First-principles data

## diamond cubic silicon, Tiᵢ, charge +1, spin 3/2, about Td symmetry, nucleus: Si with 4 Si at 2.35 to 2.36 Å, 5.95 Å from the atom with the most spin, mean of 12 alike
HSE06 hybrid DFT results
atomic spin population (Voronoi partitioning): 0.004 electrons
integrated s spin density inside the atomic PAW sphere: 0.001 electrons
p contribution to the site's PAW-sphere spin magnetisation: 0.001 electrons